Simulation summary

| compound | space group | case | theory | remark | result |
|---|---|---|---|---|---|
| (101) surface of α-cristobalite SiO2 with a single-silanol density of 4.9 nm⁻² | - | Sb atom (in C8H23OSb2Si2; bonded to O and Sb, and to O of the surface) of the adsorbed product of the step O-Sb(OEt)2* + Sb(SiMe3)3 → O-Sb(OEt)(Sb(SiMe3)2)* + SiMe3(OEt) (earlier: Sb(OEt)3 binds at O-H and loses OEt as EtOH), coverage 0.61 per nm² | r2SCAN ΔSCF on r2SCAN+rVV10 geometries | not checked against measurements; the product may have lower forms; less sure, as electrons probably drifted into a level that the hole pulls down | core-level Sb 3d5/2 binding-energy shift (relative to Sb bonded to 3 O in gaseous Sb(OEt)3) -0.41 eV; final-state (screening) part of the Sb 3d5/2 shift (relative to Sb bonded to 3 O in gaseous Sb(OEt)3) -1.26 eV |
| one S atom on a suspended h-BN monolayer with an SW defect | - | the relaxed defect's two sides differ, and one is called the upper, where it lands from below | r2SCAN+rVV10 | bonds of the sheet break open; the atom heals the defect | perpendicular height above the median plane of the sheet -1.97 angstrom; QTAIM charge of S -1.22 e; μ_S (PAW sphere) 0.00 μ_B; d_min(guest S–sheet B) 1.83 angstrom; largest sheet-atom displacement 0.82 angstrom; net spin moment 0.00 μ_B |
| a-Ga-Zn-O (cation ratio Ga:Zn = 2:1) | - | O atom (bonded to 2 Ga and 1 Zn; 3.28 Å from the defect) at an O vacancy holding two H (charge +2; as one H on metal and a hydroxyl; the missing O was bonded to 2 Ga and 1 Zn; nearest metals Ga at 1.8 Å, Ga at 1.9 Å, Zn at 3.2 Å, Ga at 3.4 Å and Ga at 3.5 Å) | LAK on r2SCAN geometries | such values missed their lab check; a learned potential made the glass | C_Q(¹⁷O) 5.04 MHz |
| bare W(110) | - | ordered monolayer of the carboxylic acid C11H5F17O2 (R-COOH → RCOO* + ½ H2, R = 1H,1H,2H,2H-perfluorodecyl), 2.83 molecules per nm², 1 per cell | BEEF-vdW on rev-vdW-DF2 geometries | not checked against measurements; a carboxylate has bent over, and binds through its carbon too | energy of reaction per attached molecule starting from the unfunctionalised substrate and the gas (negative if downhill) -2.47 eV |
| Ge(111) with top-site H termination (one H per top Ge atom) and 7.2 Cl per nm² substituted for H | - | 1.25 nm² cell | HSE06//r2SCAN+rVV10 | r2SCAN+rVV10 missed its lab check on level shifts | valence band maximum of the slab's upper half relative to vacuum -6.39 eV; conduction band minimum of the slab's upper half relative to vacuum -5.30 eV |
| vapor-phase ligand metathesis of WOF4 with SiCl4 giving WOClF3 and SiCl3F | - | - | transition-state theory with Eckart tunneling on r2SCAN-D4//ωB97X-D3(BJ) | not checked against measurements; part of the path wasn't followed, so the barrier may be higher | decadic logarithm of the reaction rate constant in cm³ per molecule per second at 100 °C in the high-pressure limit -25.3; decadic logarithm of the reaction rate constant in cm³ per molecule per second at 200 °C in the high-pressure limit -23.1; decadic logarithm of the reaction rate constant in cm³ per molecule per second at 300 °C in the high-pressure limit -21.6; decadic logarithm of the reaction rate constant in cm³ per molecule per second at 400 °C in the high-pressure limit -20.6 |
| Ru substituting for Sc at the Σ11 (113)[1-10] symmetric tilt grain boundary in L12 Al3Sc | - | one solute atom per 1.11 nm² | RPBE | not checked against measurements | E_seg at the most stable segregation site, relative to a substitutional site in bulk Al3Sc (negative if bound) -1.00 eV |
| reactant complex of the gas-phase abstraction MoH2(EtCp)2 + OH → MoH2(cyclo[C(CHCH3)CHCHCHCH])(EtCp) + H2O | - | doublet | PW6B95-D3(BJ)//ωB97X-D3(BJ) | not checked against measurements | enthalpy minus the summed enthalpies of the isolated reactants, all at 298 K -138.7 kJ/mol |
| w-AlN | - | vacancy on the N sublattice complexed with a Ca dopant on an Al site, net spin 1 μB at charge -1 and 0 μB at charge -2 | HISS + one-dimensional multiphonon theory with HSE06 coupling | a lower electronic state was found; depends on where the coupling is taken; such values missed their lab check badly, and real capture can be far faster | σn (direct multiphonon, 300 K, q = -1) 2.3e-19 cm² |
| SiH2(NEt2)2 adsorbed on chlorinated rutile TiO2(110), with 2.6 terminal Cl and 2.6 bridging Cl per nm² | - | coverage 0.44 per nm², intact | HSE06-D3//r2SCAN+rVV10 | not checked against measurements; the gap nearly closes, so it's sensitive to the cell and method; depends on the slab's thickness; at best metastable, as a reacted form is lower in r2SCAN+rVV10 | adsorption energy, negative when adsorption is favourable -1.40 eV |
| hydroxylated monoclinic HfO2(-111), with 2.3 terminal OH and 2.3 bridging OH per nm² | - | band of the Mo-O stretch of OH bonded to Hf and Mo (one mode per cell) at the reacting site after the step O-MoF5* + H2O → O-MoF4(OH)* + HF (earlier: MoF6 binds at O-H and loses F as HF), 1.3 nm² cell | r2SCAN+rVV10 | not checked against measurements; other bonds also changed, which the equation doesn't show; the product may have lower forms | absolute IR intensity A per cell (E-field perpendicular to the surface) 3.9 km/mol |
| NH2NH adsorbed on Mo(110) with a precoverage of 7.1 CO nm⁻² | - | 1.12 nm² cell | r2SCAN+rVV10//rev-vdW-DF2 | the same calculation in rev-vdW-DF2 missed its lab check on clean surfaces | formation energy relative to NH3(g) and H2(g) -0.59 eV; E_ads − E_ads(clean surface), positive if weaker -0.24 eV |
| N vacancy near the interface of SiO2 on Si3N4 (model 2) | - | 1.2 Å into the amorphous Si3N4 from interface 2, at a site bonded to 3 Si, Fermi level at the VBM of amorphous Si3N4, against N2 molecules | HSE06 | one site in one model; the defect moves or rebonds away from this site; not checked against measurements | defect formation energy in charge state +1 1.77 eV |
| ZrO2 | P4_2/nmc | cleavage along the (001) plane, tetragonal structure, cut between atomic planes 0.56 Å apart, with O outermost on both sides, reconstructed in a cell of 3.60 × 7.20 Å | r2SCAN | not checked against measurements | relaxed W_sep (two-surface total, lowest-energy r2SCAN geometry found) 2.73 J m-2 |
| bare Si(100), with buckled dimers (p(2×2)) | - | C atom (in C8H21N2Si; bonded to 3 C and N; C-C 1.52 to 1.53 Å, C-N 1.53 Å) of reacted SiH2(NHtBu)2 (split into C8H21N2Si (on Si) and H (on Si)), coverage 0.42 per nm² | r2SCAN+rVV10 | other products may be lower | vertical position with respect to the top non-H surface atom prior to adsorption 2.4 angstrom |
| 4H-SiC | - | F dopant on a C site complexed with an As dopant on a Si site, 4H polytype, charge 0, on the Si site with 4 C at 1.89 to 1.90 Å and the C site with 4 Si at 1.89 Å, atom: C with 3 Si at 1.86 to 1.90 Å and 1 As at 2.00 Å, 2.0 Å from the defect | PBEsol ΔSCF on r2SCAN geometries | such values missed their lab check | C 1s core-level shift relative to the same site in the perfect crystal 0.21 eV; C 1s core-level binding energy shift relative to the average over C sites in the perfect crystal 0.23 eV |
| dissociation of adsorbed HCOOH into adsorbed COOH and H on Ir(111) with 1.9 preadsorbed Cp ligands per nm² | - | 1.61 nm² cell | optB88-vdW//rev-vdW-DF2 | the same calculation in rev-vdW-DF2 missed its lab check on clean surfaces' barriers; the layer has a lower arrangement that the search missed | activation energy (Ea) relative to the adsorbed reactant state 0.50 eV; reverse reaction barrier with respect to separately adsorbed products 1.32 eV |
| amorphous InGaZnO4 with 6.9 OH per nm² | - | reaction O-H* + Sn(iPr)(NMe2)3 → O-Sn(iPr)(NMe2)2* + HNMe2 (first ligand exchange), 1.16 nm² cell | rev-vdW-DF2//r2SCAN+rVV10 | r2SCAN+rVV10 missed its lab check on barriers; a barrierless path may exist; one patch of a glass that a learned potential made | activation energy Ea measured from the adsorbed state 0.14 eV; ETS relative to the separated reactants -1.31 eV; backward activation energy from the adsorbed product complex 0.71 eV; overall ΔE‡ including the desorption step (greatest rise from any state to any that follows it) 0.52 eV |
| In-Ga-Zn oxide (amorphous, 1:3:6 metal atomic ratio) | - | O atom (bonded to 1 In, 1 Ga and 1 Zn; to 1 In, 1 Ga and 2 Zn without the defect; 2.67 Å from the defect) at an O vacancy holding one H (charge -1; as H on metal; the missing O was bonded to 1 In, 1 Ga and 2 Zn; nearest metals Zn at 1.6 Å, Zn at 1.8 Å, Ga at 2.2 Å, In at 2.3 Å and Zn at 2.6 Å) | LAK on r2SCAN geometries | such values missed their lab check; a learned potential made the glass; it may ionize in a larger cell; metals trap two of the electrons, and in HSE06 such forms are almost never as stable as charge +1 | C_Q(¹⁷O) -5.19 MHz |
| rutile SnO2 | P42/mnm | Rh on Sn's site, charge +1, spin 1, about D2h symmetry, nucleus: O with 1 Rh at 1.96 Å and 2 Sn at 2.10 to 2.13 Å, 1.96 Å from the atom with the most spin, mean of 4 alike | PBEsol on HSE06 geometries | - | a_iso(¹⁷O) -3.13 MHz; anisotropic ¹⁷O hyperfine coupling constant b (A∥ = a + 2b) -11.2 MHz; net spin within the atom's Voronoi cell 0.140 electrons |
| β-Si3N4(10-10) with 4.5 NH2 and 4.5 NH per nm², after adsorbing 4.5 HCl per nm² | - | 1.32 nm² cell | r2SCAN+rVV10 | - | mean Bader charge (added Cl held by hydrogen bonds alone) -0.80 e |
| In-Ga-Zn oxide (amorphous, 10:1:1 metal atomic ratio) | - | In atom (bonded to 6 O at 2.04 to 2.35 Å), defect-free, quenched sample 6 | LAK on r2SCAN geometries | such values missed their lab check, which had only other elements; a learned potential made the glass; the sign means little, as η is near 1 | ¹¹⁵In quadrupolar coupling constant C_Q 264 MHz |
| the reaction cyclo[C(CH3)N(CH3)SiN(CH3)]* → SiN(C(CH3)(NCH3))(CH3)* on Ni/Si-terminated NiSi(010) (axes b < a < c) | - | - | optB88-vdW//rev-vdW-DF2 | not checked against measurements | surface reaction energy ΔE, each adsorbate in its own cell -0.44 eV |
| the reactant complex of the gas-phase abstraction ScCp2Cl + H → ScCp2 + HCl | - | doublet | ωB97M-V//ωB97X-D3(BJ) | not checked against measurements | enthalpy minus the summed enthalpies of the isolated reactants, all at 298 K -12.2 kJ/mol |